We ran GGA-PBEsol on diffusion of the Al self-interstitial along the Σ5 (310)[001] symmetric tilt grain boundary in CsCl-type RuAl (remark: not checked against measurements; the defect's lowest form includes an antisite, and might come apart) and found that its E_seg relative to the same defect in bulk RuAl (negative = bound) is -4.52 eV.